Simulation summary

CoCuAl2 [P4/mmm, #123] | DFT (PBE) | incompressibility 141 GPa
YSc2InN4 [Pmm2, #25] | PET-OMat-S+D3(BJ) (machine-learned potential) | incompressibility 183 GPa